An O dangling bond (backed by two Al) (charge -1; 1.3 Å into the amorphous Al2O3 from the interface; nearest its centre are O at 0.0 Å, Al at 1.7 Å and Al at 1.7 Å) in a stack of non-crystalline Al₂O₃ on top of a single WSe₂ monolayer was studied in PBEsol on HSE06+D3(BJ) geometries (remark: atoms' shifts narrowly missed their lab check; one small model of the interface), where its initial-state O 1s BE with the defect minus that without it, for one atom 0.0 Å from the defect center equals -2.84 eV, its defect-induced initial-state Al 2p binding-energy shift for one atom 1.7 Å from the defect center (lower-valued of 2 site types at that distance) equals -1.09 eV, its defect-induced Al 2p core-level binding energy shift (initial-state approximation, single atom at 1.7 Å from the defect centre, higher-valued of 2 groups there) equals -0.69 eV, its initial-state O 1s BE with the defect minus that without it, for one atom 2.6 Å from the defect center equals 0.07 eV, its defect-induced initial-state O 1s binding-energy shift for one atom 2.8 Å from the defect center (lower-valued of 2 site types at that distance) equals -0.50 eV and its defect-induced O 1s core-level binding energy shift (initial-state approximation, single atom at 2.8 Å from the defect centre, higher-valued of 2 groups there) equals -0.39 eV.